{"formula": "Nb2Ru6B", "sg": "Fm-3m, no. 225", "case": "Nb-site Ta, on 1 of 8 sublattice sites", "xc": "HSE06", "substitution energy [eV]": -0.27}
{"formula": "Ga3Al4N7", "sg": "Cm", "case": "Fe substituting for Ga (site 3 of 3), 1 in 6", "xc": "MACE-MPA-0 (machine-learned potential)", "substitution energy [eV]": 2.28}